formula; space group; functional; Bader volume averaged over C sites [Å³]; Bader volume averaged over H sites [Å³]; Bader volume averaged over O sites [Å³]; Bader volume averaged over N sites [Å³]; Bader volume averaged over I sites [Å³]
C11H22INO2; P21; r2SCAN+rVV10; 7.7; 6.1; 16.1; 7.2; 57.8